1. AlGa₃In₂As₆ [C222], (001) in-plane biaxial strain of -1.5%: DFT-PBEsol (remark: doubtful: the gap is so narrow that the bands may be inverted) harmonic mean of the directional hole effective masses 0.060 m0
2. caesium hexachlorotantalate [R3̄]: hybrid DFT (HSE06) calculated energy band gap 3.51 eV